First-principles data

strontium ruthenium germanide SrRuGe (P4/nmm); r²SCAN+rVV10; density: 6.36 g/cm³; ΔE vs. competing phases: 2 meV per atom; E$_{coh}$: 4.75 eV per atom; electronic DOS g(E$_F$): 0.24 per eV per atom
calcium magnesium arsenide CaMg$_2$As$_2$ (P$\bar{3}$m1); DFT (r2SCAN); density: 3.40 g/cm³; ΔE vs. competing phases: -107 meV per atom; E$_{coh}$: 3.39 eV per atom; vs experimental value: density = 3.4 g/cm³ (Al2CaSi2 type, X-ray density)